| compound | system | theory | remark | result |
|---|---|---|---|---|
| clean C54 TiSi2(001) surface | Cl atom (in Cl2MoO; bonded to Mo, and to Ti of the surface; Cl-Mo 2.44 Å, Cl-surface Ti 2.58 Å) of reacted MoOCl4 (split into Cl2Mo (on Si and Ti), O (on Si and Ti) and 2 × Cl (on Ti)), surface coverage 0.64 nm⁻² | RPBE ΔSCF on r2SCAN+rVV10 geometries | not checked against measurements; the thin slab distorts; the surface is metastable, as it has a lower form; other products may be lower | ΔBE(Cl 2p3/2) vs. Cl bonded to Mo in MoOCl4(g) (adsorbate-free surface work function Φ added) -3.68 eV |
| HfO2 (amorphous, 6.7 surface OH per nm²) | Cl atom (bonded to Si; accepting an H bond from O; one of 2 alike) of intact adsorbed Si2Cl6, surface coverage 0.84 nm⁻² | HSE06 ΔSCF on r2SCAN+rVV10 geometries | not checked against measurements; one small patch, and a learned potential made the glass; at best metastable, as a reacted form is lower | Cl 2p3/2 BE shift (reference: Cl attached to Si in Si2Cl6 vapor) -3.79 eV |
| silylated SiO2 (α-cristobalite, (101) face) with 2.4 –OSi(CH₃)₃ and 2.4 residual OH per nm² | Cl atom (in Cl2OS; bonded to S; Cl-S 2.43 Å) of reacted SOCl2 (turned into CH3Cl2OS (with CH3 from the slab, on Si)), surface coverage 0.61 nm⁻² | HSE06 ΔSCF on r2SCAN+rVV10 geometries | not checked against measurements; one of several forms of this termination; other products may be lower | Cl 2p3/2 BE shift (reference: Cl attached to S in SOCl2 vapor) -4.54 eV |
| NH2/NH-terminated β-Si3N4(0001) with 6.0 NH2 nm⁻² and 6.0 NH nm⁻² | Cl atom (in Cl4Ta; bonded to Ta; one of 4 alike) of the adsorbed product of the step N-H* + TaCl5 → N-TaCl4* + HCl, surface coverage 0.67 nm⁻² | HSE06 ΔSCF on r2SCAN+rVV10 geometries | not checked against measurements; the product may have lower forms | Cl 2p3/2 BE shift from the 5-atom average of Cl bonded to Ta in gas-phase TaCl5 -3.60 eV |